Computed values

MS0 run on yttrium sulfide (YS2) in C2/m, #12 finished: calculated Eg = 2.59 eV
HSE run on Ti4NbCN4 in R-3m, neutral Ti vacancy (next to 3 C and 3 N), 40-atom cell finished: density of states N(E) averaged over approximately EF ± 0.4 eV = 0.260 states/eV per atom
GGA-PBEsol run on hexagonal Ge5Y3 in P-62c, #190, lutetium replacing yttrium, 1 in 12 finished: substitution energy E_sub = 0.37 eV
HSE run on silver iron fluoride (AgFeF4) in Cmcm, #63 (remark: not the ground state) finished: calculated largest Eg near the Fermi energy = 3.061 eV, calculated HOMO-LUMO gap = 3.061 eV, maximum site-projected spin moment = 4.252 Bohr magnetons
r²SCAN run on O6PbRa2Te in Fm-3m, #225 finished: formation energy = -2.06 eV/atom
MS-B86bl run on intermetallic TiMo2 in P-3m1, #164, (10-11) facet, 8.9 Å film finished: work function φ = 3.72 eV
GGA-PBEsol run on Ga12SSb6Sn3Te2 in Fmm2, #42 finished: Γ-point frequency of the computational cell's topmost phonon branch = 238.4 1/cm, mixing energy relative to Ga4SnSb2Te and Ga4SnSb2S in the Fmm2 structure = 2.833 meV atom⁻¹, νH = 0.267, polycrystalline longitudinal sound velocity = 3.867 km s⁻¹, speed of sound (shear waves, polycrystal) = 2.182 km s⁻¹, Debye temperature ΘD from the average sound velocity = 237.1 K
PET-OMat-S (machine-learned potential) run on D022 Pd3Ta in I4/mmm, #139, gold replacing palladium (site 2 of 2), 1 in 27 finished: substitution energy E_sub = 0.53 eV